Calculated properties

Calculations on a cobalt atom occupying a boron lattice site in BN in F4̄3m (charge +1, spin 1/2, about Cs symmetry, nucleus: N with 4 B at 1.54 to 1.57 Å, 3.97 Å from the atom with the most spin) with hybrid DFT (HSE06) yield a ¹⁴N A-tensor eigenvalue of smallest magnitude of 3.22 MHz, an intermediate-magnitude principal value of the ¹⁴N hyperfine tensor of 3.29 MHz, a largest-magnitude principal value of the ¹⁴N hyperfine tensor of 5.98 MHz and a core-polarization contribution to the ¹⁴N isotropic hyperfine coupling constant of -0.74 MHz.
With hybrid DFT (HSE06), we obtain for B on Al's site next to Sc on Al's site in wurtzite AlN in P63mc (charge -1, spin 1/2, about C1 symmetry, nucleus: N with 4 Al at 1.88 to 1.93 Å, 3.54 Å from the atom with the most spin) a ¹⁴N A-tensor eigenvalue of smallest magnitude of 32.1 MHz, an intermediate-magnitude principal value of the ¹⁴N hyperfine tensor of 32.3 MHz, a largest-magnitude principal value of the ¹⁴N hyperfine tensor of 36.8 MHz and a core-polarization contribution to the ¹⁴N isotropic hyperfine coupling constant of -0.77 MHz.